First-principles data

Compound & Space group & Method & Result \\
\hline
AgInTeSe & R3m & r2SCAN+rVV10 & N(E$_{F}$) with SOC 0.17 per eV per atom \\
Mg$_{2}$V$_{3}$O$_{8}$ & P6$_{3}$mc & r2SCAN+U shifted to the HSE06 gap & calculated E$_{onset}$ − E$_{g}$ 0.00 eV; direct absorption onset at α = 10 μm⁻¹ 2.55 eV; optical absorption coefficient for vertical transitions at a wavelength of 589 nm 0.00 per μm; ideal PCE at 0.5 μm absorber thickness (direct transitions only) 12.9 % \\
YPdAl$_{3}$ & P2$_{1}$/m & DFT (r2SCAN) & calculated energy band gap 0.00 eV \\
RbK2NpS4 & P2/m & r2SCAN+rVV10 & ΔH$_{f}$ -1.51 eV/atom \\